Simulation summary

* clean, distorted cubic TaN(100) surface, surface Ta atom (bonded to 5 N, and to Cl and W of the adsorbate; 0.4 Å below the adsorbate-free surface's top heavy atom; one of 2 alike) beside intact adsorbed WCl5, coverage 0.65 per nm²: r²SCAN+rVV10 (remark: the thin slab distorts; the surface is metastable, as it has a lower form) shortest Ta–N bond 2.21 Å, longest Ta–N bond 2.33 Å, r(Ta_surf–Cl_ads) 2.41 Å, r(Ta_surf–W_ads) 2.70 Å